Calculated properties

Formula; Space group; System; Theory; Remark; Quadrupole coupling constant eQV_zz/h for titanium-47 [MHz]
rutile TiO2; P42/mnm; Pt on Ti's site, charge -1, spin 1/2, about D2h symmetry, nucleus: Ti with 6 O at 1.88 to 1.99 Å, 3.58 Å from the atom with the most spin, mean of 4 alike; DD-PBE0 on HSE06 geometries; not checked against measurements; -25.2